DFT results

At the PBE0-D3(BJ)//ωB97X-D3(BJ) level, gaseous Ni(Me-amd)Cl (Me-amd: N,N'-dimethylacetamidinate) (remark: the singlet is spin-contaminated, so the true gap may be twice this) shows a spin-state splitting (singlet minus triplet) of 36.0 kJ mol⁻¹.
At the PW6B95-D3(BJ)//ωB97X-D3(BJ) level, gaseous Mo(SiCl3)I3 (remark: the singlet is spin-contaminated, so the true gap may be twice this) shows a spin-state splitting (singlet minus triplet) of 30.5 kJ mol⁻¹.
According to ωB97M-V//ωB97X-D3(BJ), gaseous RhO(hfac)(CO) (hfac: hexafluoroacetylacetonate) (remark: the singlet is spin-contaminated, so the true gap may be twice this) has a spin-state splitting (singlet minus triplet) of 33.2 kJ mol⁻¹.
According to r²SCAN-D4//ωB97X-D3(BJ), gaseous Ni(tmeda)(C2H5)Cl (tmeda: tetramethylethylenediamine) (remark: a ground state's spin is unsure) has a spin-state splitting (singlet minus triplet) of -17.7 kJ mol⁻¹.